Simulation summary

According to r²SCAN+rVV10, a free-standing (111) film of 6 cation layers cut from monoclinic (P21/c) ZrO2 (bare, doped with 2 Al for Zr and 1 O vacancy per 49 Å² cell, dopants in the second cation layer) (remark: this method missed its lab check) has a segregation energy relative to the film center (negative = favorable) of -0.468 eV per Al.